{"formula": "gas-phase ligand exchange Al(CH3CH(CH3)O)(CH3)2 + Ga(CH3)3 → Al(CH3)3 + Ga(CH3CH(CH3)O)(CH3)2", "xc": "PW6B95-D3(BJ)//ωB97X-D3(BJ)", "remark": "not checked against measurements", "ΔH of reaction at 298 K [kJ/mol]": 56.1}
{"formula": "gas-phase ligand exchange Sc(Me-amd)Cp2 + AlCl3 → ScCp2Cl + Al(Me-amd)Cl2", "case": "Me-amd: N,N'-dimethylacetamidinate", "xc": "ωB97M-V//ωB97X-D3(BJ)", "remark": "not checked against measurements", "ΔH of reaction at 298 K [kJ/mol]": -85.1, "Gibbs free energy of the products relative to the reactants at 100 °C and 1 bar [kJ/mol]": -88.4, "Gibbs free energy of the products relative to the reactants at 200 °C and 1 bar [kJ/mol]": -89.2, "Gibbs free energy of the products relative to the reactants at 300 °C and 1 bar [kJ/mol]": -89.8, "Gibbs free energy of the products relative to the reactants at 400 °C and 1 bar [kJ/mol]": -90.4}
{"formula": "the gas-phase protolysis Co(Me-amd)2 + N2H4 → Co(Me-amd)(NH2NH) + HMe-amd", "case": "HMe-amd: N,N'-dimethylacetamidine, Me-amd: N,N'-dimethylacetamidinate", "xc": "PBE0-D3(BJ)//ωB97X-D3(BJ)", "remark": "the same calculation in ωB97M-V missed its lab check on transition metals' reaction enthalpies; a ground state's spin is unsure", "ΔH of reaction at 298 K [kJ/mol]": 76.6}
{"formula": "gas-phase reaction SiHCl(NH2)2 + NH3 → SiH(NH2)3 + HCl", "xc": "CCSD(T)//ωB97X-D3(BJ)", "ΔH of reaction at 298 K [kJ/mol]": 41.3}
{"formula": "gas-phase reaction ZrF4 + HBr → ZrBrF3 + HF", "xc": "ωB97M-V//ωB97X-D3(BJ)", "remark": "this method missed its lab check on transition metals' reaction enthalpies", "ΔH of reaction at 298 K [kJ/mol]": 27.5, "Gibbs free energy of the products relative to the reactants at 100 °C and 1 bar [kJ/mol]": 24.6, "Gibbs free energy of the products relative to the reactants at 200 °C and 1 bar [kJ/mol]": 24.0, "Gibbs free energy of the products relative to the reactants at 300 °C and 1 bar [kJ/mol]": 23.4, "Gibbs free energy of the products relative to the reactants at 400 °C and 1 bar [kJ/mol]": 22.8}
{"formula": "vapor-phase ligand metathesis of Co(CH2CHCH2)(CO)3 with AlH(CH3)2 giving CoH(CO)3 and Al(CH2CHCH2)(CH3)2", "xc": "PBE0-D3(BJ)//ωB97X-D3(BJ)", "remark": "not checked against measurements", "ΔH of reaction at 298 K [kJ/mol]": 46.8}
{"formula": "the gas-phase protolysis Sn(CH3)2(NH2)2 + NH3 → Sn(CH3)(NH2)3 + CH4", "xc": "PW6B95-D3(BJ)//ωB97X-D3(BJ)", "ΔH of reaction at 298 K [kJ/mol]": -25.0}
{"formula": "gas-phase protolytic ligand exchange between InF3 and HN(CH3)2 forming In(N(CH3)2)F2 and HF", "xc": "ωB97M-V//ωB97X-D3(BJ)", "ΔH of reaction at 298 K [kJ/mol]": 28.6, "Gibbs free energy of the products relative to the reactants at 100 °C and 1 bar [kJ/mol]": 34.6, "Gibbs free energy of the products relative to the reactants at 200 °C and 1 bar [kJ/mol]": 36.7, "Gibbs free energy of the products relative to the reactants at 300 °C and 1 bar [kJ/mol]": 38.9, "Gibbs free energy of the products relative to the reactants at 400 °C and 1 bar [kJ/mol]": 40.9}
{"formula": "the gas-phase protolysis NbH3Cp2 + HCl → NbH2Cp2Cl + H2", "xc": "ωB97M-V//ωB97X-D3(BJ)", "remark": "this method missed its lab check on transition metals' reaction enthalpies", "ΔH of reaction at 298 K [kJ/mol]": -65.7, "Gibbs free energy of the products relative to the reactants at 100 °C and 1 bar [kJ/mol]": -57.9, "Gibbs free energy of the products relative to the reactants at 200 °C and 1 bar [kJ/mol]": -56.0, "Gibbs free energy of the products relative to the reactants at 300 °C and 1 bar [kJ/mol]": -54.2, "Gibbs free energy of the products relative to the reactants at 400 °C and 1 bar [kJ/mol]": -52.6}
{"formula": "gas-phase reaction WCl6 + CH3CH2OH → W(CH3CH2O)Cl5 + HCl", "xc": "ωB97M-V//ωB97X-D3(BJ)", "remark": "this method missed its lab check on transition metals' reaction enthalpies", "ΔH of reaction at 298 K [kJ/mol]": -71.4, "Gibbs free energy of the products relative to the reactants at 100 °C and 1 bar [kJ/mol]": -68.6, "Gibbs free energy of the products relative to the reactants at 200 °C and 1 bar [kJ/mol]": -67.4, "Gibbs free energy of the products relative to the reactants at 300 °C and 1 bar [kJ/mol]": -66.3, "Gibbs free energy of the products relative to the reactants at 400 °C and 1 bar [kJ/mol]": -65.1}
{"formula": "gas-phase reaction VOCl3 + HCOOH → VO(HCOO)Cl2 + HCl", "xc": "PBE0-D3(BJ)//ωB97X-D3(BJ)", "remark": "the same calculation in ωB97M-V missed its lab check on transition metals' reaction enthalpies", "ΔH of reaction at 298 K [kJ/mol]": 27.7}
{"formula": "gas-phase OA reaction Ir(hfac)(CO) + CH3CH2I ⟶ Ir(C2H5)(hfac)I(CO)", "case": "hfac: hexafluoroacetylacetonate", "xc": "PW6B95-D3(BJ)//ωB97X-D3(BJ)", "remark": "the same calculation in ωB97M-V missed its lab check on transition metals' reaction enthalpies", "ΔH of reaction at 298 K [kJ/mol]": -231.6}
{"formula": "gas-phase protolysis MoHCp2F + HF → MoCp2F2 + H2", "xc": "PW6B95-D3(BJ)//ωB97X-D3(BJ)", "remark": "the same calculation in ωB97M-V missed its lab check on transition metals' reaction enthalpies", "ΔH of reaction at 298 K [kJ/mol]": -17.3}
{"formula": "the gas-phase reaction Ru(chd)(CO)2 + Si(OH)2(OSiH3)2 → RuH(OSi(OH)(OSiH3)2)(chd)(CO)2", "case": "second reactant: a molecular model of a geminal silanol; surface modeled: silica; chd: 1,3-cyclohexadiene", "xc": "ωB97M-V//ωB97X-D3(BJ)", "remark": "not checked against measurements; the new group bends back onto the metal, which a surface may not allow", "ΔH of reaction at 298 K [kJ/mol]": -55.0, "Gibbs free energy of the products relative to the reactants at 100 °C and 1 bar [kJ/mol]": 29.0, "Gibbs free energy of the products relative to the reactants at 200 °C and 1 bar [kJ/mol]": 51.7, "Gibbs free energy of the products relative to the reactants at 300 °C and 1 bar [kJ/mol]": 74.2, "Gibbs free energy of the products relative to the reactants at 400 °C and 1 bar [kJ/mol]": 96.6}
{"formula": "gas-phase abstraction pathway from IrCl(CO)3 + SiH3 to Ir(CO)3 + SiH3Cl", "xc": "r2SCAN-D4//ωB97X-D3(BJ)", "remark": "the same calculation in ωB97M-V missed its lab check on transition metals' reaction enthalpies; strong spin-orbit coupling is left out", "ΔH of reaction at 298 K [kJ/mol]": -66.3}
{"formula": "gas-phase ligand metathesis of allyl(cyclopentadienyl)nickel with SiCl(CH3)3 giving chloro(cyclopentadienyl)nickel and Si(CH2CHCH2)(CH3)3", "xc": "CCSD(T)//ωB97X-D3(BJ)", "remark": "not checked against measurements; a large T1 diagnostic", "ΔH of reaction at 298 K [kJ/mol]": 89.1}
{"formula": "gas-phase reaction MoCl4 + H2O2 → Mo(OOH)Cl3 + HCl", "xc": "PW6B95-D3(BJ)//ωB97X-D3(BJ)", "remark": "the same calculation in ωB97M-V missed its lab check on transition metals' reaction enthalpies", "ΔH of reaction at 298 K [kJ/mol]": 0.5}
{"formula": "the gas-phase ligand exchange GaH2(CH3) + SiH4 → GaH3 + SiH3CH3", "xc": "ωB97M-V//ωB97X-D3(BJ)", "remark": "not checked against measurements", "ΔH of reaction at 298 K [kJ/mol]": -8.7, "Gibbs free energy of the products relative to the reactants at 100 °C and 1 bar [kJ/mol]": -4.8, "Gibbs free energy of the products relative to the reactants at 200 °C and 1 bar [kJ/mol]": -4.1, "Gibbs free energy of the products relative to the reactants at 300 °C and 1 bar [kJ/mol]": -3.5, "Gibbs free energy of the products relative to the reactants at 400 °C and 1 bar [kJ/mol]": -3.0}
{"formula": "gas-phase protolysis WH2Cp2 + PH3 → WH(PH2)Cp2 + H2", "xc": "PBE0-D3(BJ)//ωB97X-D3(BJ)", "remark": "the same calculation in ωB97M-V missed its lab check on transition metals' reaction enthalpies", "ΔH of reaction at 298 K [kJ/mol]": -3.8}
{"formula": "the gas-phase oxidative addition MoCp2 + GeH4 → MoH(GeH3)Cp2", "xc": "ωB97M-V//ωB97X-D3(BJ)", "remark": "this method missed its lab check on transition metals' reaction enthalpies", "ΔH of reaction at 298 K [kJ/mol]": -140.1, "Gibbs free energy of the products relative to the reactants at 100 °C and 1 bar [kJ/mol]": -77.1, "Gibbs free energy of the products relative to the reactants at 200 °C and 1 bar [kJ/mol]": -60.6, "Gibbs free energy of the products relative to the reactants at 300 °C and 1 bar [kJ/mol]": -44.4, "Gibbs free energy of the products relative to the reactants at 400 °C and 1 bar [kJ/mol]": -28.5}
{"formula": "gas-phase abstraction SiH(N(CH3)2)3 + O → Si(N(CH3)2)3 + OH", "xc": "ωB97M-V//ωB97X-D3(BJ)", "ΔH of reaction at 298 K [kJ/mol]": -28.8, "Gibbs free energy of the products relative to the reactants at 100 °C and 1 bar [kJ/mol]": -44.6, "Gibbs free energy of the products relative to the reactants at 200 °C and 1 bar [kJ/mol]": -48.6, "Gibbs free energy of the products relative to the reactants at 300 °C and 1 bar [kJ/mol]": -52.5, "Gibbs free energy of the products relative to the reactants at 400 °C and 1 bar [kJ/mol]": -56.4}
{"formula": "gas-phase abstraction pathway from TaBr5 + GeH3 to TaBr4 + GeH3Br", "xc": "CCSD(T)//ωB97X-D3(BJ)", "remark": "the same calculation in ωB97M-V missed its lab check on transition metals' reaction enthalpies; strong spin-orbit coupling is left out", "ΔH of reaction at 298 K [kJ/mol]": -75.9}
{"formula": "gas-phase protolysis Rh(hfac)(CO)2 + (CH3)3CNH2 → Rh((CH3)3CNH)(CO)2 + Hhfac", "case": "Hhfac: hexafluoroacetylacetone (enol), hfac: hexafluoroacetylacetonate", "xc": "PBE0-D3(BJ)//ωB97X-D3(BJ)", "remark": "the same calculation in ωB97M-V missed its lab check on transition metals' reaction enthalpies", "ΔH of reaction at 298 K [kJ/mol]": 143.1}
{"formula": "the gas-phase reaction cyclo[CH2CH2CHCHCHCHCHCH] → cyclo[CH2CHCHCHCHCHCHCH] + H", "xc": "PBE0-D3(BJ)", "molar reaction enthalpy at 298 K [kJ/mol]": 220.7, "entropy of reaction at 298 K and 1 bar [J/(mol K)]": 116}